Calculated properties

r2SCAN+rVV10 shifted to the HSE06 gap run on CdRbCl2F (P4/mmm) finished: static refractive index n(0) = 1.69, high-frequency dielectric constant = 2.85, refractive index n (λ = 589 nm) = 1.71, double refraction at long wavelengths = 0.077, double refraction for 589 nm light = 0.085, Abbe number Vd = 42
r²SCAN run on Sc3Ru2Ir (P4/mmm) finished: density of states at the Fermi level = 0.51 per eV per atom